We ran r2SCAN+D3(BJ) on ZrTe2S6 (C2/m) (-3% biaxial strain in the (001) plane) and found that its maximum first-shell bond length around zirconium is 2.580 Å and its out-of-plane strain ε$_{⊥}$ for the (001) orientation is 1.346 %.